r²SCAN+rVV10 predicts that TlSn4Se8 (space group R-3m) has a compression modulus of 22 GPa.
HSE06 hybrid DFT predicts that Lu3CuO6 (space group P-1) has a low-frequency dielectric constant of 14.6.
r2SCAN meta-GGA gives Zr5AlSn2 (space group I4/mcm) an average interband ε2 from 800 to 2500 nm of 32.7, a ⟨σ_abs⟩/V over the 700–1350 nm band for a small sphere in H₂O of 6.1 μm² per μm³ and a ⟨σ_abs⟩/V over the 400–700 nm band for a small sphere in H₂O of 15.2 μm² per μm³.
a model fitted to full electron-phonon transport (PBEsol, on bands fitted to HSE06's, with spin-orbit coupling) gives ordered Mg0.25Zn0.75Te (space group I-42m) (carriers: holes) a peak directionally averaged thermoelectric power factor for holes, predicted by a model fit to full matrix elements of 11 μW/(cm K²).
anisotropic Eliashberg theory in r²SCAN predicts that Ti4SiN3 (space group P63/mmc) has an anisotropic Eliashberg Tc with the r2SCAN functional (incl. SOC correction, if any) of 7.1 K.
Boltzmann equation in the hybrid HSE06, with Mg's mass set to 112 predicts that Li2MgSnS4 (space group I-4) (temperature: 300, mass of: Mg, mass: 112.0) has an orientationally averaged κph at T = 300 K from the BTE with HSE06 force constants and an artificial mass for one element of 7.45 W/mK, a phonon thermal conductivity κph in the best heat-conducting direction at 300 K from HSE06 Boltzmann transport, with the mass of one atomic species altered of 9.31 W/mK, a lattice thermal conductivity along the least conductive direction at 300 K (BTE, HSE06, atomic mass of one element changed) of 6.53 W/mK, a HSE06 BTE anisotropy factor of κ_lat (max/min over directions) at T = 300 K with the mass of one atomic species changed of 1.43, an average isotopically pure lattice thermal conductivity at 300 K (BTE, HSE06, atomic mass of one element changed) of 7.91 W/mK and a mean relative phonon linewidth at 300 K (BTE, HSE06, one element's mass changed) of 1.41 %.
r²SCAN+U gives elpasolite Rb2NaCrF6 (remark: the magnetic order is undecided) a maximum local magnetic moment of 2.41 μ_B, a magnetization of 0.24 T and a magnetic energy difference ΔE = E_other − EFM (lowest-energy other order) of 0.0 meV per magnetic atom.
r²SCAN+rVV10 predicts that NaLaZr2O6 (space group Imm2) has a magnetic moment per atom of 0.00 μB/atom.
r²SCAN+rVV10 gives Mg3MoO6 (space group R3) a magnetic moment per atom of 0.00 μB/atom.
r2SCAN meta-GGA predicts that the Tb2Mg (105) surface (space group I4/mmm) (remark: perhaps lowered by a distortion) has a surface energy γ of 1.01 J/m².
r²SCAN+rVV10 predicts that the CuCd2InS4 (102) surface (space group I-42m) has a surface energy γ of 0.64 J/m².
optB86b-vdW predicts that TaMo2 (space group I4/mmm) has a magnetic moment per atom of 0.00 μB/atom.
r2SCAN meta-GGA predicts that Zr2GeTe (space group R3m) has an E_form of -0.97 eV per atom.
r²SCAN+rVV10 predicts that CsCd2Br5 (space group P21/m) has a ρ_calc of 4.84 g/cm3, a ΔE vs. competing phases of 76 meV per atom and an E_coh of 2.61 eV per atom.
r²SCAN with the gap of HSE06, with independent particles gives GaAlSb2 (space group P-4m2) an imaginary part of the film's refractive index at 532 nm of 0.64 and a n (film, λ = 532 nm) of 4.68.
a thermal average over PBEsol's bands (fitted to HSE06's) gives ErAlO3 (space group Pnma) an n-type conductivity effective mass from HSE06 bands of 1.620 m₀.
HSE06 hybrid DFT gives grattarolaite (Fe3O3(PO4)) (space group R3m) a theoretical energy gap of 3.85 eV.
phonons alone in r²SCAN, at 300 K gives CaTbPt6 (space group P4/mmm) a r2SCAN electron mean free path at 300 K of 6.8 nm.
r2SCAN meta-GGA predicts that TcRu3 (space group P63/mmc) has a current spin polarization P (majority minus minority) of 0.00 %, a min. plasma freq. over all directions of 6.04 eV, a plasma frequency maximized over polarization directions of 6.97 eV, a ρ × λ of 7.4 10⁻¹⁶ Ω m², a best-axis ρλ product of 6.0 10⁻¹⁶ Ω m² and a highest ρλ among the transport axes of 8.3 10⁻¹⁶ Ω m².
r2SCAN meta-GGA predicts that Al3O3(PO4) (space group R3m) has an average sound velocity vm of 5.97 km s⁻¹, a highest acoustic velocity v_max over all propagation directions of 10.19 km s⁻¹, a speed of the slowest acoustic mode in its slowest direction of 5.02 km s⁻¹, a polycrystalline acoustic impedance of 32.5 MRayl and a minimum lattice thermal conductivity at 300 K (Cahill model) of 1.60 W/mK.
HSE06 hybrid DFT predicts that BaGa2SiSe6 (space group P1) has a theoretical min. direct gap of 3.21 eV. As measured, BaGa2SiSe6 (trigonal, R3) has a band gap of 2.88 eV.
G0W0@r²SCAN (with r²SCAN's spin-orbit coupling added) gives Pb3ZnTa2O9 (space group Cm) a theoretical smallest direct gap from G0W0 with spin-orbit coupling of 4.16 eV and a theoretical offset of the smallest direct gap above the band gap in G0W0 with SOC of 0.22 eV.
r²SCAN+rVV10 predicts that the stannite-type Cu2ZnGeTe4 (112) surface has a surface energy γ of 0.52 J/m².
Boltzmann equation in r²SCAN+rVV10 predicts that Cd2Sn2AsP3 (space group C2) has a Wigner coherence term as a fraction of the total lattice thermal conductivity at 300 K (r2SCAN, Boltzmann transport) of 0.44 %, a ratio of κL in the most conductive direction to that in the least conductive at 300 K (Boltzmann transport, r²SCAN) of 1.15, a r2SCAN BTE phonon thermal conductivity κph in the direction of poorest heat conduction at 300 K of 11.12 W/mK, an average frequency-normalised phonon broadening at 300 K from r2SCAN including dispersion interactions of 0.9 % and an average κL at 300 K (BTE, r2SCAN) of 12.02 W/mK.
HSE06 hybrid DFT gives Sc2SnTe4 (space group Pnma) a mean atomic volume of 30.4 Å³/atom.
r2SCAN meta-GGA gives SrAs2P (space group P-1) a compression modulus of 45 GPa.
DFT (PBEsol) predicts that ScGe (space group Cmcm) has a resistivity of a square wire of width 8 nm at 300 K of 15.4 μΩ cm.
Boltzmann equation in r²SCAN, with Li's mass set to 39.1 predicts that LiLaTe2 (space group R-3m) (temperature: 300, mass of: Li, mass: 39.1) has a r²SCAN BTE mode-averaged phonon linewidth normalized by frequency at 300 K with mass substitution on one element of 39.83 %.
perturbation theory (r²SCAN) predicts that Rb2Sn2O3 (space group I213) has a high-frequency dielectric constant ε∞ used in the AMSET calculation of 4.4.
r²SCAN's bands fitted to HSE06's (with spin-orbit coupling) gives ordered In0.125Ga0.875N (space group Cm) an input bandgap (HSE06+SOC) of 2.67 eV.
r2SCAN meta-GGA gives inverse perovskite Sc3AlN a r2SCAN resistivity of a square wire of width 8 nm at 300 K, including any spin-orbit correction of 55.0 μΩ cm, a Drude relaxation time at 300 K (r2SCAN, with any spin-orbit correction) of 22.6 fs, a phonon-limited resistivity at 77 K from the Ziman formula (r2SCAN, including any spin-orbit correction) of 1.73 μΩ cm, a r2SCAN plasma energy including any spin-orbit correction of 3.10 eV, a temperature coefficient of the phonon-limited resistivity at 300 K of 0.418 % per K and a r2SCAN electrical resistivity anisotropy ratio (max/min, including any SOC correction) of 1.00.
r2SCAN meta-GGA gives Y3SnN (space group Pm-3m) a ρ_calc of 6.03 g/cm3, a ΔE vs. competing phases of 44 meV per atom, an E_coh of 5.28 eV per atom and a total DOS at the Fermi energy of 0.54 per eV per atom.